DFT results

single Nb adatom on monolayer MoTe₂; r²SCAN+rVV10 (remark: the adatom is metastable, as it's lower once it enters or rearranges the surface); closest Te separation at the energetically most favourable adsorption site: 2.69 Å; vertical distance above the outermost atom of the clean surface, at the minimum-energy site: 1.58 Å; q_Bader at the most stable adsorption site: 0.70 e; magnitude of the adatom's Hirshfeld magnetic moment (spin only) at the lowest-energy site: 2.95 Bohr magnetons